DFT results

HSE06-D3(BJ)//r2SCAN+rVV10 predicts that the reaction H* + H* → H2(g) (recombinative desorption) at the two atoms of the upper terrace's last dimer (Si-H and Si-H) on (001)-oriented silicon with an otherwise bare 2×1 surface and rebonded SB step edges (surface supercell of 4.73 nm²) (remark: not checked against measurements; other bonds change too; the steps were kept buckled, though a level form with spins is lower in some methods) has an energy change of reaction, final state = separated products of 2.00 eV and a desorption energy of the gaseous product of 0.08 eV.
r2SCAN+rVV10 predicts that SiH2(NHtBu)2 adsorbed on amorphous Al2O3 with 7.2 OH per nm² (molecular adsorbate, areal density 0.45 nm⁻²) (remark: one small patch, and a learned potential made the glass; the surface is metastable, as it has a lower form) has a smallest H-acceptor separation among surface-donated O-H···N hydrogen bonds of 1.70 Å, a largest change in Si–N bond distance upon adsorption of 0.034 Å, a largest change in C–N bond distance upon adsorption of 0.029 Å and a largest change in N–H bond distance upon adsorption of 0.015 Å.
r2SCAN+rVV10 on rescaled r2SCAN geometries predicts that the V_Si–O complex in orthorhombic TiSi (Pnma, no. 62) (O neighboring 5 Ti, incl. Si vacancy formation, μ_O from H2O with H2 as product, μ_Si from pure Si) (remark: not checked against measurements) has an energy of solution ΔE_sol (ZPE not included) of 0.73 eV and an energy of solution corrected for zero-point vibrations using r2SCAN frequencies of 0.50 eV.
harmonic transition-state theory on rev-vdW-DF2 gives the reaction MoH2Cp2* + O* → MoH2(Cp)* + cyclo[CH(O)CHCHCHCH]* on Mo(321) (remark: this method missed its lab check on barriers; only an estimate, as no saddle converged) a log₁₀(k1/s⁻¹), forward step, per site with θ = 1 for each adsorbed reactant, T = 200 °C of -11.5, a log₁₀(k1/s⁻¹), forward step, per site with θ = 1 for each adsorbed reactant, T = 300 °C of -7.3, a log₁₀(k1/s⁻¹), forward step, per site with θ = 1 for each adsorbed reactant, T = 400 °C of -4.3 and a log10 of the reverse rate coefficient in s⁻¹ per surface site at 300 °C, for unit coverages of the reacting species of -4.5.
harmonic transition-state theory on rev-vdW-DF2 gives the reaction Al(N(CH3)2)2* → Al(N(CH3)2)* + N(CH3)2* on Al-terminated RuAl(100) (remark: this method missed its lab check on barriers) a decadic logarithm of the forward rate coefficient in s⁻¹ at 200 °C of 3.6, a decadic logarithm of the forward rate coefficient in s⁻¹ at 300 °C of 5.3, a decadic logarithm of the forward rate coefficient in s⁻¹ at 400 °C of 6.5 and a log10 of the reverse rate coefficient in s⁻¹ per surface site at 300 °C, for unit coverages of the reacting species of 9.1.
rev-vdW-DF2 predicts that COH adsorbed on Al/Ir-terminated IrAl(110) has a nearest-neighbour C_ads–Ir_surf distance of 1.97 Å, a C–O bond length in the adsorbate of 1.32 Å and an O–H bond length in the adsorbate of 0.98 Å.
DFT (r2SCAN) gives an In atom (neighbours O at 2.17, 2.19, 2.22, 2.23, 2.23, 2.41 and 2.44 Å; nearest metal In at 3.26 Å; 2.81 Å from the defect) at interstitial H (charge +1; as a hydroxyl; nearest metals In at 2.7 Å, In at 2.8 Å, In at 2.8 Å, Ga at 3.0 Å and In at 3.2 Å) in amorphous indium-gallium oxide (3:1 In:Ga) (remark: not checked against measurements; a learned potential made the glass; includes a lasting rearrangement of the glass; without the cell's charged background, about 0.2 eV higher per unit of positive charge; with the core hole its sign may differ) an In 1s BE shift (initial state only) vs. mean In BE of the defect-free film of -0.02 eV and a defect-induced initial-state shift in the In 1s binding energy of the same atom of 0.19 eV.
scalar-relativistic r2SCAN gives an isolated pair of neutral Ar and Zn atoms (lowest electronic state found, relative to the separate atoms) (remark: not checked against measurements) an energy relative to the separated atoms at R = 1.8 Å of 4.075 eV, an energy relative to the separated atoms at R = 2 Å of 2.225 eV, an energy relative to the separated atoms at R = 2.2 Å of 1.263 eV, an energy relative to the separated atoms at R = 2.4 Å of 0.727 eV, an energy relative to the separated atoms at R = 2.6 Å of 0.416 eV and an energy relative to the separated atoms at R = 2.8 Å of 0.234 eV.
DFT (r2SCAN) gives an extra C atom in amorphous Ru50Ta50 (in one cell, at the highest saddle of the easiest endless path, with nearby atoms Ta 2.07, Ta 2.12, Ta 2.17, Ta 2.19, Ru 2.20 Å away) (remark: a learned potential made the glass; no mode is imaginary here, as the unstable one also moves the host) a wavenumber of the lowest of three localised carbon modes in a rigid host of 215 cm-1, a median of the three carbon vibration frequencies in the frozen-host approximation of 576 cm-1 and a ν_max of the three C modes (host fixed) of 730 cm-1.
ωB97M-V//PBE0-D3(BJ) predicts that the gas-phase reaction Zn(C2H5)(hfac) → Zn + CH3CH2OC(CF3)CHC(CF3)O (hfac: hexafluoroacetylacetonate) (remark: not checked against measurements) has an enthalpy of reaction at 298 K of 184.5 kJ/mol.
r2SCAN+rVV10 predicts that the reaction HfCp(NMe2)3 → C11H22HfN3* + H* (by C-H scission; HfCp(NMe2)3 = (cyclopentadienyl)tris(dimethylamido)hafnium) at a full inhibitor layer of butyl(dimethylamino)dimethylsilane (bound by SiMe2(nBu)(NMe2) → SiC8H20N* + ½ H2; 1.3 per nm²) on bare Cu(111) surface (supercell area of 1.48 nm²) has a length of the reacting C–H bond in the transition-state structure of 2.10 Å, a length of the reacting H–Cu bond in the transition-state structure of 3.09 Å and a length of the reacting C–Cu bond in the transition-state structure of 3.54 Å.
rev-vdW-DF2//r2SCAN+rVV10 predicts that the reaction SiMe3(NMe2) → C5H14NSi* + H* (by C-H scission, on the surface's metal atoms; SiMe3(NMe2) = (dimethylamino)trimethylsilane) on Ru(0001) with O adatoms occupying 25% of the hcp hollow sites in a (2×2) array (supercell area of 1.01 nm²) (remark: r2SCAN+rVV10 missed its lab check on barriers) has a barrier height measured from the adsorbed state of 0.36 eV and a saddle-point energy relative to the isolated reactants of -0.54 eV.
CCSD(T)//ωB97X-D3(BJ) gives the electron-attachment-induced cleavage of vapor-phase PFCl into neutral PF and the atomic chlorine anion (remark: not checked against measurements) a 0 K thermochemical threshold energy of -0.11 eV.
PBE0-D3(BJ)//ωB97X-D3(BJ) gives gaseous SiF3(Me-amd) (name: (N,N'-dimethylacetamidinato)trifluorosilane) (remark: not checked against measurements; the ion is at best metastable; a dipole-bound anion wouldn't show in this basis) an EA (adiabatic) of -0.01 eV.
B2GP-PLYP-D3(BJ)//ωB97X-D3(BJ) gives the gas-phase reaction e + ZrFCl3 → ZrCl3 + F⁺ + 2e (remark: not checked against measurements) a 0 K thermochemical threshold energy of 23.87 eV.
DFT (r2SCAN) gives an O atom (bonded to 1 In and 3 Zn; 3.23 Å from the defect) at interstitial H (charge -1; as H on metal; nearest metals Zn at 1.7 Å, Zn at 1.7 Å, Zn at 2.9 Å, In at 2.9 Å and Zn at 3.1 Å) in amorphous indium-zinc oxide (1:3 In:Zn) (remark: not checked against measurements; a learned potential made the glass; usually not the lowest form at this charge; without the cell's charged background, about 0.2 eV higher per unit of positive charge; with the core hole its sign may differ) an O 1s BE shift (initial state only) vs. mean O BE of the defect-free film of -0.56 eV and a defect-induced initial-state shift in the O 1s binding energy of the same atom of -0.03 eV.
rev-vdW-DF2//r2SCAN+rVV10 gives the reaction Si3H8(g) → SiH(SiH3)2* + H* (dissociative adsorption) at neighbouring atoms of two dimers in one row (bare Ge and bare Ge) on unpassivated, adsorbate-free Ge(001) surface, 2×1 (surface supercell of 2.56 nm²) (remark: not checked against measurements) a binding energy before reaction (negative if bound) of -0.63 eV and an overall reaction energy, from the separated reactants to the product of -1.41 eV.
r2SCAN+rVV10 predicts that the reaction Si-O + H2O → Si-OH + H-O of one molecule with one Si-O bond in amorphous silicon oxycarbide with 9% C and no H (modelled as Si42C10O64) (at one 1.63 Å bond picked as typical, with the attacked Si bonded to 3 O and 1 C, and the leaving O to 2 Si at an angle of 139° to the bond) (remark: this method missed its lab check on reaction energies; the glass is a bond-switching model; other bonds change too) has a ΔrG at 25 °C and gas partial pressures of 1 bar each of 0.93 eV, a ΔrG at 400 °C and gas partial pressures of 1 bar each of 1.59 eV and a ΔrG at 900 °C and gas partial pressures of 1 bar each of 2.43 eV.
r2SCAN ΔSCF on r2SCAN+rVV10 geometries predicts that a Cl atom (in Cl2Ga; bonded to Ga, and to Ir of the surface) of reacted GaCl3 (split into Cl2Ga (on Ir) and Cl (on Ir)) on pristine Ir(111) (adsorbate coverage of 0.98 per nm²) (remark: its lab check passed, but had no case like this; other products may be lower) has a Cl 2p3/2 core-level binding energy (CLBE, Fermi-level reference, aligned to one measured peak) of 197.96 eV.
DFT (r2SCAN) predicts that zinc blende GaN co-doped with 25% Mg and 25% Zr on the cation sites (σ = 0, single SQS configuration, Ga24Mg12Zr12N48) (remark: not checked against measurements) has an energy relative to the wurtzite phase of 65.0 meV per formula unit.
harmonic transition-state theory on r2SCAN+rVV10//rev-vdW-DF2 gives the dissociation of adsorbed SiBrCl into adsorbed SiBr and Cl on Si/Ti-terminated C54 TiSi2(131) (a < b < c setting) (remark: the same calculation in rev-vdW-DF2 missed its lab check on barriers; a lower minimum than the products' lies just after the saddle) a log10 of the reverse rate coefficient in s⁻¹ per surface site at 300 °C, for unit coverages of the reacting species of 13.1.
HSE06 on r2SCAN geometries predicts that an In atom (bonded to 5 O; to 6 O without the defect; 2.43 Å from the defect) at an O vacancy (charge +2; the missing O was bonded to 2 In and 1 Zn; nearest metals Zn at 2.1 Å, In at 2.2 Å, In at 2.4 Å, Ga at 3.1 Å and Ga at 3.4 Å) in amorphous InGaZnO4 (remark: such values missed their lab check, which had only other elements; a learned potential made the glass) has a ¹¹⁵In nuclear quadrupole coupling constant (C_Q) of 234 MHz.
r2SCAN+rVV10 predicts that a reconstructed, initially bare β-Ga2O3(010) surface with 15.3 HF/nm² adsorbed (cell area 1.37 nm²) (remark: a rebuilt layer, which a real surface needn't reach; from a provisional projection) has a bond-averaged H-O ICOHP for added H atoms with O coordination number 1 of -9.00 eV and an ICOBI_avg (H–O) for added H with 1 H–O bonds of 0.72.
transition-state theory on ωB97M-V//r2SCAN+rVV10 gives (ethylcyclopentadienyl)(pyrrolyl)ruthenium adsorbed on a full inhibitor layer of acetic acid (bound by AcOH + OH* → C2H3O2* + H2O; 3.4 per nm²) on amorphous SiO2 with 4.1 OH per nm² (1.45 nm² cell, gas at 10 Pa) (remark: not checked against measurements; one patch of a glass that a learned potential made; the slab has a lower form; with estimated vibrations) a log10 of the equilibrium fractional coverage by the intact molecule at 250 °C, ignoring reactions of -6.6.
DFT (r2SCAN) gives a Zn atom (bonded to 4 O at 1.88 to 2.04 Å) in a-In–Ga–Zn–O with cation ratio In:Ga:Zn = 1:3:6 (no defects, quench #3) (remark: such values missed their lab check; a learned potential made the glass; the sign means little, as η is near 1) an electric quadrupole interaction constant C_Q(⁶⁷Zn) of -22.4 MHz and a quadrupole asymmetry parameter η of 0.93.
TASK gives a missing Si atom close to the Si3N4/Si(001) heterointerface (1.1 Å from interface 2 into the Si, bonds to 2 N and 2 Si) (remark: one site in one model; includes a wider rearrangement of the stack; the same calculation in HSE06 missed its lab check) a U_eff (q = -1) of 0.48 eV.
r2SCAN-D4/SMD//B3LYP-D4 gives the H2SO4-induced splitting of the Si–N bond in a water-solvated silicon nitride cluster (Si(NHSiH3)2(OH)-NHSiH3) (associative route in 1 M pre-associated etchant with 3 extra explicit solvent waters) (remark: this method missed its lab check) a reactant-complex free energy at 25 °C, referenced to the free reactants of 0.8 kJ/mol, a Gibbs free energy of the first transition state (Si-O bond formation) relative to the separated reactants at 25 °C of 24.3 kJ/mol, a ΔG(INT1, adduct) at 25 °C relative to separated reactants of 9.4 kJ/mol, a relative Gibbs energy of the adduct INT2 (25 °C, separated reactants as zero) of 8.8 kJ/mol, a free energy of the hydrogen-transfer transition state TS2 with respect to the isolated reactants at 25 °C of 7.3 kJ/mol and a Gibbs free energy of the third intermediate (adduct) relative to the separated reactants at 25 °C of -6.4 kJ/mol.
hybrid DFT (HSE06) gives wurtzite AlN with 37.5% Mg and 12.5% W on the cation sublattice (stress-free, Al24Mg18W6N48 SQS supercell, one configuration, monodomain) (remark: not checked against measurements) an elastic stiffness constant C11 of 266 GPa, an elastic stiffness constant C12 of 118 GPa, an elastic stiffness constant C13 of 96 GPa, an elastic stiffness constant C33 of 153 GPa and an elastic stiffness constant C44 of 85 GPa.
r2SCAN + T-matrix and Boltzmann transport gives the point defect N_i in cubic C (Fd-3m, no. 227) (+1 charge state, 1 × 10²⁰ defects per cm³, at 300 K within the relaxation time approximation, excluding scattering by free carriers) (remark: this method missed its lab check on dopants that give free carriers) a phonon frequency at 50% thermal conductivity accumulation of 6.1 THz and a phonon MFP Λ at κ_cum/κL = 50% of 380 nm.
RPBE//r2SCAN+rVV10 predicts that the etch step F2(g) → F (on 1 O and 1 Ti) + F (on 1 Ti) (F2 breaking its F-F bond) on pristine tetragonal SrTiO3(001) with TiO2 termination (cell area 1.21 nm²) (remark: not checked against measurements) has a reaction energy ΔEr from the isolated reactants to the product of -2.55 eV.
r2SCAN+rVV10 predicts that In-substituted Ga0.75Sc0.25N in the rocksalt structure (In cation-site fraction 16.7%) (σ = 0, single SQS configuration, Ga28Sc12In8N48) (remark: not checked against measurements) has a lattice constant a of 4.369 Å.
scalar-relativistic r2SCAN gives the Fe + Ba system (two neutral atoms in free space) (energetically most favorable electronic state identified) an energy of the HOMO with the atoms 0.3 Å apart of -3.51 eV, an energy of the HOMO with the atoms 0.35 Å apart of -5.53 eV, an energy of the HOMO with the atoms 0.4 Å apart of -7.15 eV, an energy of the HOMO with the atoms 0.45 Å apart of -2.94 eV, an energy of the HOMO with the atoms 0.5 Å apart of -2.83 eV and an energy of the HOMO with the atoms 0.6 Å apart of -2.46 eV.